Computed values

Within HSE06 on r2SCAN geometries, an O atom (bonded to 1 In, 1 Ga and 1 Zn at 1.86 to 2.24 Å) in non-crystalline In–Ga–Zn oxide with [In]:[Ga]:[Zn] = 1:2:1 (undefected host, quenched structure no. 3) (remark: such values missed their lab check; a learned potential made the glass) is found to have a ¹⁷O NMR quadrupolar coupling parameter C_Q of 5.12 MHz.
Within LAK on r2SCAN geometries, an In atom (neighbours O at 2.04, 2.06, 2.11 and 2.18 Å; nearest metal Ga at 3.06 Å; 2.29 Å from the defect) at an O vacancy (charge +1; the missing O was bonded to 2 In, 1 Ga and 1 Zn; nearest metals Ga at 1.6 Å, In at 2.2 Å, In at 2.3 Å, Zn at 2.6 Å and Ga at 3.2 Å) in non-crystalline In–Ga–Zn oxide with [In]:[Ga]:[Zn] = 3:1:1 (remark: not checked against measurements; a learned potential made the glass; the structure isn't a minimum in HSE06; it may ionize in a larger cell; the isotropic part lacks core polarization; this form is never the stable one in HSE06) is found to have an isotropic hyperfine constant A_iso of ¹¹⁵In of 171 MHz, a weakest principal hyperfine coupling to the indium-115 nucleus of 163 MHz, an A_mid(¹¹⁵In) (hyperfine principal value of intermediate magnitude) of 165 MHz and a strongest principal hyperfine coupling to the indium-115 nucleus of 183 MHz.
Within rev-vdW-DF2, Al_Mo defect at a depth of 2.3 Å in Mo/Si-terminated tetragonal MoSi₂(110) is found to have a Δz of Al from the topmost clean-surface atoms (positive outward) of -1.94 angstrom, an off-site relaxation distance of aluminum of 0.37 angstrom, an Al–Si nearest-neighbour distance of 2.68 angstrom, an Al–Mo nearest-neighbour distance of 2.84 angstrom, an Al Bader charge of 1.70 e and a greatest distance moved by a host atom of 0.41 angstrom.
Within PBEsol ΔSCF on r2SCAN+rVV10 geometries, a Mo atom (in ClMoO2; bonded to 2 O and Cl, and to Ru of the surface) of the adsorbed product of the step MoO2Cl2 → MoO2Cl* + Cl* on adsorbate-free Ru (0001) facet (adsorbed at a surface density of 0.99 × 10¹⁴ per cm²) (remark: its lab check passed, but had no case like this; its calibration, in a metal, may not carry over; the product may have lower forms; less sure for a transition metal in a compound) is found to have a binding energy of the Mo 3d5/2 photoemission line (zero at the Fermi level, calibrated using one measured line) of 229.22 eV.
HF attack on a Ga(OH)₂(H₂O)-SbH₂ cluster representing GaSb with Ga–Sb bond rupture in aqueous medium (plus 3 explicit H2O, etchant conc. 1 M, route beginning with attachment of the incoming group to the metal) was studied in r2SCAN-D4/SMD//B3LYP-D4 (remark: this method missed its lab check; includes the metal's uptake of water; the metal may hold too few waters), where its Gibbs free energy of the reactant complex relative to the separated reactants at 25 °C equals -15.1 kJ/mol, its Gibbs energy of the first transition state relative to the separated reactants (Ga-F forms, Ga-O breaks and 3 H transfers, 25 °C) equals 17.3 kJ/mol, its Gibbs free energy of the first intermediate (bond intact, new non-water ligand on the metal) relative to the separated reactants at 25 °C equals -35.8 kJ/mol, its Gibbs free energy change ΔG on going from the separated reactants to the second TS (Ga–Sb scission) at 25 °C equals 68.5 kJ/mol, its Gibbs energy of the second intermediate relative to the separated reactants (with the bond broken and a new group other than water on the metal, 25 °C) equals 61.8 kJ/mol and its free energy of the third activated complex (H transfer) relative to the sum of the individual reactant free energies at 25 °C equals 59.2 kJ/mol.
HF on amorphous HfO₂ bearing 6.7 nm⁻² F (coverage 0.84 per nm², reacted: split into F (on Hf) and H (on O), 1 F-H bond opened) was studied in RPBE-D3//r2SCAN+rVV10 (remark: not checked against measurements; one small patch, and a learned potential made the glass; the surface is metastable, as it has a lower form; other products may be lower), where its energy change on reactive adsorption of the gas-phase molecule (negative if exothermic) equals -1.21 eV.
An O atom (bonded to 1 In, 1 Ga and 1 Zn at 1.87 to 2.10 Å) in non-crystalline In–Ga–Zn oxide with [In]:[Ga]:[Zn] = 1:1:4 (undefected host, quenched structure no. 1) was studied in LAK on r2SCAN geometries (remark: such values missed their lab check; a learned potential made the glass), where its ¹⁷O NMR quadrupolar coupling parameter C_Q equals 5.07 MHz.
Within HSE06 ΔSCF on r2SCAN+rVV10 geometries, an N atom (bonded to H and 2 C, and to Al of the surface) of intact adsorbed HNEtMe on amorphous Al₂O₃ with 7.2 OH groups/nm² (adsorbed at a surface density of 0.90 × 10¹⁴ per cm²) (remark: one small patch, and a learned potential made the glass; the surface is metastable, as it has a lower form) is found to have a N 1s core-level binding energy (CLBE, from the surface's pre-adsorption vacuum level, aligned to one measured peak) of 405.69 eV.
a Si vacancy near the interface of pseudomorphic Si0.5Ge0.5 on Si(001) (3.5 Å into the Si0.5Ge0.5 from interface 1, at a site bonded to 2 Ge + 2 Si, Fermi level at the VBM of Si0.5Ge0.5, against Si) was studied in HISS (remark: one site in one model; not checked against measurements), where its E^f (q = 0) equals 3.86 eV, its E^f (q = -1) equals 4.37 eV and its E^f (q = -2) equals 5.16 eV.
Within r2SCAN+rVV10, the etch step (*Si)GeHCl2 + HF(g) → *SiH + GeHCl2F(g) (HF breaking the last Ge-Si back bond) on Si(111), with one H on each top Si atom (1.15 nm² cell) (remark: this method missed its lab check on barriers) is found to have an Ea (from the adsorbed state) of 2.02 eV, a transition-state energy relative to the separated reactants of 1.73 eV and a reverse barrier from the adsorbed products of 1.95 eV.
a substitutional nitrogen impurity (N_O) in amorphous InGaZnO₄ (charge state -1, nitride ion, bond lengths N–Zn 1.87 Å and N–In 2.05, 2.11 and 2.17 Å) was studied in r2SCAN (remark: a learned potential made the glass), where its harmonic wavenumber of the highest localised defect vibration (host immobilised) equals 760 1/cm and its Bader charge q_Bader of that N equals -1.52 e.
Within PBEsol, Ge migration by the interstitial mechanism in beta-Ga2O3 in C2/m (path: the lowest for long-range travel along one line, charge +2) (remark: not checked against measurements) is found to have a migration energy ΔEm of 0.66 eV.
The reaction CoCl2(CO)2* → CoCl2(CO)2(g) at the added Co atom (originally bonded to 3 Co) on Co(0001) + adatom (1.31 nm² supercell) was studied in rev-vdW-DF2//r2SCAN+rVV10 (remark: not checked against measurements; a state may be metastable; another spin state is close in energy), where its desorption energy (E_des) of the etch product equals 3.82 eV.
Within scalar-relativistic Hartree-Fock, the P–Kr pair (neutral atoms, isolated) (head-on approach along the lowest potential curve found, at the stated c.m. energy) (remark: not checked against measurements) is found to have a turning-point distance for a collision energy of 1000 eV of 0.518 angstrom and a turning-point distance for a collision energy of 3000 eV of 0.3398 angstrom.
cleavage of the NO–I bond in gas-phase NOI was studied in PBE0-D3(BJ)//ωB97X-D3(BJ) (remark: not checked against measurements), where its energy required to break the bond at T = 0 K equals 0.74 eV.
the gas-phase dissociative electron attachment e⁻ + SiMe2(iBu) → SiMe2 + iBu⁻ was studied in ωB97M-V//ωB97X-D3(BJ) (remark: not checked against measurements), where its thermochemical threshold Eth(0 K) equals 2.39 eV.
the gas-phase reaction Zr(NMe2)3(NSi2H6) → Zr(NMe2)3 + NSi2H6 (NSi2H6: disilylamido) was studied in PBE0-D3(BJ) (remark: not checked against measurements), where its bond dissociation energy at 298 K (as an enthalpy) equals 455.4 kJ/mol and its reaction entropy at 298 K and 1 bar equals 194 J/(mol K).
Within transition-state theory on rev-vdW-DF2//r2SCAN+rVV10 (no better than guessing on published processes), the initial uptake of MoO2Cl2 after the inhibitor pyridine (100 Pa; a full layer wherever it stays) on bare C54-TiSi2(001) versus amorphous HfO2 with 6.7 OH per nm² (precursor at 10 Pa) (remark: this method missed its lab check on sticking probabilities; first steps on ideal surfaces, not a film's selectivity; one patch of a glass that a learned potential made; the limits are for a further step that takes 1 s or no time; the slab has a lower form; this approach missed its lab check on selectivity; uptake on TiSi2(001) is rough) is found to have a lower limit of the base-10 logarithm of the rate of uptake on TiSi₂(001) relative to that on HfO₂ at 250 °C of -1.0, a lower limit of the base-10 logarithm of the rate of uptake on TiSi₂(001) relative to that on HfO₂ at 400 °C of -4.7, a lower limit of the base-10 logarithm of the rate of uptake on TiSi₂(001) relative to that on HfO₂ at 550 °C of -6.8, an upper limit of lg(R_TiSi₂(001)/R_HfO₂) at T = 250 °C of 0.0, an upper limit of lg(R_TiSi₂(001)/R_HfO₂) at T = 400 °C of -0.1 and an upper limit of lg(R_TiSi₂(001)/R_HfO₂) at T = 550 °C of -0.1.
An O atom (neighbours Zn at 1.83 Å (which has 3 O), Ga at 1.93 Å (5 O), In at 2.07 Å (5 O); 2.55 Å from the defect) at interstitial H (charge -1; as H on metal; nearest metals Zn at 1.7 Å, Ga at 1.8 Å, In at 2.6 Å, Ga at 3.2 Å and Zn at 3.2 Å) in amorphous In-Ga-Zn oxide (In:Ga:Zn = 3:1:2) was studied in r2SCAN ΔSCF (remark: not checked against measurements; a learned potential made the glass; usually not the lowest form at this charge; without the cell's charged background, about 0.2 eV higher per unit of positive charge), where its core-electron binding energy shift ΔCEBE of O 1s from the O mean in the defect-free film equals -0.65 eV.
Within LDA, polar orthorhombic (Pca21) ZrO2 with Al on 3.12% of the cation sites, Ga on 3.12% of the cation sites and compensating vacancies on 1.56% of the O sites (stress-free, one quasi-random Zr30AlGaO63 cell, single domain, axis 1 the long one and 3 along the polarization as counted from fluorite) (remark: not checked against measurements) is found to have a d31 piezoelectric coefficient of -1.9 pm/V, a d32 piezoelectric coefficient of -3.3 pm/V, a d15 piezoelectric coefficient of -5.9 pm/V and a d24 piezoelectric coefficient of 18.2 pm/V.
Within r2SCAN, interfacial C at coincident Mo(110)/w-AlN(0001̄) (N-terminated) (lowest-energy site, one solute atom per 0.84 nm², 6:5 surface unit cell match, twist angle 19.5°, AlN strain 1.4% and -0.6%) (remark: an idealized interface, with no sites tried inside the AlN) is found to have a r_min(C–Mo) measured from the solute of 2.03 angstrom, a Bader charge of the C solute of -1.37 e and a Voronoi cell volume of the C solute of 12.6 Å3.
an unsupported 4-cation-layer (011) slab cleaved from ferroelectric o-ZrO₂ (Pca21) (polar c axis, 38 Å² surface cell with 3 H₂O adsorbed per face and 1 H⁺ moved from the P+ face to the P− face) was studied in HSE06 on r2SCAN+rVV10 geometries (remark: not checked against measurements; rough, as the bare film leaves this phase), where its E_ads(H₂O) per cell vs. the bare slab (negative = favourable) equals -5.432 eV.
the NO/C54-TiSi₂(131) adlayer (Si/Ti-terminated substrate, axes a < b < c) (supercell area of 1.11 nm²) was studied in harmonic free energies on r2SCAN+rVV10//rev-vdW-DF2 (remark: not checked against measurements; rough, and ignores reactions; a lower bound, as no denser layer was counted), where its θeq(200 °C, 10 Pa NO) equals 8.1 per nm², its θeq(300 °C, 10 Pa NO) equals 8.1 per nm² and its θeq(400 °C, 10 Pa NO) equals 7.2 per nm².
Within r2SCAN+rVV10, the band of the bend of CH bonded to two C (the 6th highest in wavenumber of 6 such; one mode per cell) at the reacting site after the step O-H* + SiPh(OMe)3 → O-SiPh(OMe)2* + MeOH on amorphous SiO₂ with 4.1 OH/nm² (1.5 nm² surface cell) (remark: such values missed their lab check in r2SCAN+rVV10; one small patch, and a learned potential made the glass; the product may have lower forms) is found to have a ν̃_harm of 879 1/cm and a harmonic frequency with H replaced by D of 683 1/cm.
the gas-phase reaction AsH2(OiPr) → AsH3 + Me2CO was studied in ωB97M(2)//PBE0-D3(BJ) (remark: not checked against measurements), where its enthalpy of activation, ΔH‡, at T = 298 K for one step equals 273.5 kJ/mol.
An isolated 0.77 nm thick (100) slab of Ir in Fm3̄m, #225 (thickness: 4 atomic layers, top-side adsorbate: ordered N at 6.7 atoms/nm², temperature: 300 K, transport direction: [011]) was studied in PBEsol on rescaled r2SCAN geometries (remark: not checked against measurements), where its width-normalized ballistic conductance at ΔEF = -0.2 eV equals 14.0 G₀/nm, its width-normalized ballistic conductance at ΔEF = -0.1 eV equals 14.0 G₀/nm, its width-normalized ballistic conductance at ΔEF = +0.1 eV equals 12.0 G₀/nm and its width-normalized ballistic conductance at ΔEF = +0.2 eV equals 13.4 G₀/nm.
Within r2SCAN, an isolated 3.04 nm thick (110) slab of NiAl in Pm3̄m, #221 (slab of 15 atomic layers, ordered H adlayer (8.6 atoms/nm²) on the top surface, 300 K, transport along [001], projected onto atomic spheres) is found to have a ballistic conductance projected onto the H adsorbate, normalized to the total of 0.1 %, a layer-resolved ballistic conductance fraction (layer 1 from the top, mixed Al–Ni plane) of 4.3 %, a layer-resolved ballistic conductance fraction (layer 2 from the top, mixed Al–Ni plane) of 6.0 %, a layer-resolved ballistic conductance fraction (layer 3 from the top, mixed Al–Ni plane) of 6.7 %, a layer-resolved ballistic conductance fraction (layer 4 from the top, mixed Al–Ni plane) of 6.4 % and a layer-resolved ballistic conductance fraction (layer 5 from the top, mixed Al–Ni plane) of 6.9 %.
An ordered monolayer of the carboxylic acid C13H23F3O2 (R-COOH → RCOO* + ½ H2, R = 12,12,12-trifluorododecyl) on Cu(111) (clean surface) (3.04 molecules/nm², 1 per cell) was studied in optB88-vdW on rev-vdW-DF2 geometries (remark: not checked against measurements; noisy by about 0.05 eV), where its substrate workfunction (WF) before SAM deposition equals 5.06 eV.
gaseous PdBr2 (name: palladium dibromide) was studied in B2GP-PLYP-D3(BJ)//ωB97X-D3(BJ) (remark: not checked against measurements), where its adiabatic IP (cation undergoes rearrangement) equals 9.45 eV, its EA_vert equals 2.77 eV, its adiabatic electron affinity EA_ad equals 3.99 eV and its VDE of the anion equals 4.39 eV.
H interstitial in amorphous In-Ga-Zn-O (In:Ga:Zn = 1:4:1) (174-atom model no. 1) was studied in DD-PBE0 + transition-state theory with r2SCAN prefactors (remark: a learned potential made the glass; the activation energy is too high, to judge by measurements), where its Ea from an Arrhenius fit of the defect diffusivity over 100–400 °C, charge state +1 equals 1.21 eV and its base-10 logarithm of the diffusivity prefactor D0 in cm²/s in the +1 charge state, 100–400 °C equals -1.4.
Within CCSD(T)//ωB97X-D3(BJ), dissociative ionization of gas-phase SiCl₂I by electron impact to give SiClI⁺ + Cl + 2e⁻ (remark: not checked against measurements) is found to have a thermochemical threshold Eth(0 K) of 11.93 eV.
Within r2SCAN+rVV10, a bilayer of H-MoSTe (S-Mo-Te from the bottom) on WSe2 sliding from AbA BcB to AbA CaC stacking (stacking listed bottom to top, anions in uppercase, layers strained to a common in-plane lattice constant) (remark: not checked against measurements) is found to have a lattice parameter of 3.325 angstrom, an equi-biaxial in-plane strain ε∥ in WSe₂ of 0.66 %, a biaxial strain of the H-MoSTe (S-Mo-Te from the bottom) layer of -0.74 %, a magnitude of the electrostatic potential step across a lone H-MoSTe layer on this lattice of 1.536 V, a change in the electrostatic potential jump, upper minus lower vacuum of 132.1 mV and a 2D ferroelectric polarization (half the magnitude of the out-of-plane dipole change per area on switching) of 0.585 pC/m.